Simulation summary

Formula & Space group & Theory & Remark & Directionally averaged hole effective mass (harmonic mean) [m_0] \\
\hline
ordered Sn1.5Si1.5N4 & No. 6 & revTPSS & doubtful & 2.075 \\